Simulation summary

cubic BaSrIn (F-43m)
functional: MACE-MPA-0 (machine-learned potential)
heat of formation: -0.22 eV atom⁻¹

B2 ScIr (Pm-3m), neutral Sc-on-Ir antisite, 32-atom cell, Ir-rich
functional: BEEF-vdW
defect formation enthalpy ΔH_f: 4.45 eV

orthorhombic Sr2AgGa (010) (Amm2), thickness t = 4.5 Å
functional: HSE06
remark: doubtful: it includes the strain energy of another functional's geometry
E_surf: 0.52 J/m^2

tetragonal Rb2OsO4 (I-42m)
functional: PBEsol
mean clamped-ion dielectric constant: 2.496
n_∞ (orientational average): 1.580

cubic Ir2NiGa (Fm-3m), iridium-site platinum, substitution level 1/16
functional: r²SCAN
average DOS within approximately ±0.4 eV of the Fermi level: 0.668 states/eV per atom
degree of spin polarisation around E_F: -56.14 %
total magnetic moment per cell: 14.78 Bohr magnetons
largest on-site spin moment: 1.064 Bohr magnetons

orthorhombic Ta5Si3 (Fmmm), tantalum-site lead (11-fold site), substitution level 1/20
functional: TM
average DOS within approximately ±0.4 eV of the Fermi level: 0.395 states/eV per atom

orthorhombic FeGaGe (010) (Fddd), thickness t = 4.3 Å
functional: HSE12s
average DOS within approximately ±0.2 eV of the Fermi level: 0.333 states/eV per atom
degree of spin polarisation around E_F: -16.36 %
largest on-site spin moment: 3.169 Bohr magnetons

hexagonal AuZn5 (10-10) (P-62m), thickness t = 16.5 Å
functional: HSE06
theoretical bandgap: 0.00 eV

AuCu2 (P63/mmc)
functional: r²SCAN
a: 4.887 Å
cell parameter along the c axis: 7.793 Å

tetragonal YPt2Cu2 (100) (I4/mmm), thickness t = 7.5 Å
functional: vdW-DF-C09
work function Φ: 3.91 eV

Pb2Sn2SeTe3 (C2/m), (100) surface, 21.8 Å film
functional: PET-MAD-S 1.6 (machine-learned potential)
E_surf: 0.39 J/m^2

orthorhombic MnB (Cmcm)
functional: SOGGA
average DOS within approximately ±0.4 eV of the Fermi level: 0.612 states/eV per atom
degree of spin polarisation around E_F: 23.96 %
largest on-site spin moment: 1.843 Bohr magnetons

monoclinic wolframite-type CuWO4 (001) (P2/c), thickness t = 10.0 Å
functional: AM05
remark: not the ground state; doubtful: the smearing may have much effect on the result
magnetic moment per atom: 0.00 Bohr magnetons per atom

Ni7Cu2 (P-31m), (11-20) surface, 8.5 Å film
functional: PBEsol
mean nearest-neighbor separation: 2.394 Å
film thickness (nucleus to nucleus): 7.513 Å
shortest interatomic contact: 2.356 Å

tetragonal Ba2PdAg3Sb4 (P-4m2)
functional: HSE06
remark: doubtful
average DOS within approximately ±0.4 eV of the Fermi level: 0.332 states/eV per atom

rhombohedral TeO3 (R-3c), tellurium-site ruthenium, substitution level 1/8
functional: PBEsol
remark: doubtful: two programs disagree under PBEsol
substitution energy: 1.17 eV